bare W(110) as against amorphous SiO$_2$ with 4.1 × 10¹⁴ OH/cm², initial uptake of tetraisopropoxohafnium after the inhibitor (dimethylamino)trimethylsilane (100 Pa; a full layer wherever it stays), precursor at 10 Pa / transition-state theory on r2SCAN+rVV10 (no better than guessing on published processes) (remark: this method missed its lab check on sticking probabilities; first steps on ideal surfaces, not a film's selectivity; one patch of a glass that a learned potential made; the slab has a lower form; this approach missed its lab check on selectivity; uptake on SiO2 may be too high; uptake on W(110) may be too high) / log10 of the uptake selectivity for W(110) over SiO$_2$ (ratio of rates) at 150 °C: 0.5 / log10 of the uptake selectivity for W(110) over SiO$_2$ (ratio of rates) at 250 °C: 0.4